Simulation summary

formula	space group	functional	remark	enthalpy of mixing ΔH_mix from the P21/m end members KSnF3 and KPbF3 [meV per atom]
K2SnPbF6	Pm	r2SCAN+D3(BJ)	doubtful: it includes the strain energy of another functional's geometry	-0.185